Calculated properties

half-Heusler GaPtTa, uniaxial [110] strain of +2% by DFT-HSE06 -> calculated band gap Eg 1.53 eV
Al2In4AsPSb4 (C2, No. 5) by MN12-SX -> calculated band gap Eg 0.36 eV
AlInCu2O4 (P2/m, No. 10) by DFT-HSE06 -> calculated band gap Eg 2.52 eV
Zn2Pt3Sb (P-3m1, No. 164), at the lattice parameters of Rh3Zn2Sb by r2SCAN+SOC -> calculated band gap Eg 0.00 eV
VSr3PO8 (R3m, No. 160) by DFT-HSE06 -> calculated band gap Eg 5.63 eV
Ti10CdIn (C2/m) by SCAN -> calculated band gap Eg 0.00 eV
HP3-silicon disulfide by HSE12 -> calculated band gap Eg 4.54 eV
Zn6HfMg2 (P6/mmm, No. 191) by BEEF-vdW -> calculated band gap Eg 0.00 eV
calcium tungstate (CaWO4) (I41/a, No. 88) by DFT-PBEsol -> calculated band gap Eg 4.09 eV
TaAlCa2O6 (Fm-3m, No. 225) by GW (G0W0 from r2SCAN) -> calculated band gap Eg 5.78 eV
Zr3HfN (Pm-3m, No. 221) by rSCAN -> calculated band gap Eg 0.00 eV
wurtzite SiGe (P63mc), at 6 GPa by ωB97X -> calculated band gap Eg 5.16 eV; vs measured: Si0.5Ge0.5 (alloy, amorphous): optical gap 1.45 eV (film, hydrogenated a-Si,Ge:H, about 50 at.% Ge, glow discharge, Tauc plot)